Crystal  Case  Method  Remark  Harmonic freq. (intensity-weighted avg.) [cm-1]
α-cristobalite SiO2(101) with 4.9 single silanols per nm²  band of the O-H stretch of weakly hydrogen-bonded OH bonded to Si (the higher in wavenumber of 2 such; 3 modes per cell) at the reacting site before the step O-HfCl3* + Me2NNH2 → O-HfCl2(NHNMe2)* + HCl (earlier: HfCl4 binds at O-H and loses Cl as HCl), 1.6 nm² cell  rev-vdW-DF2  such values missed their lab check in r2SCAN+rVV10  3636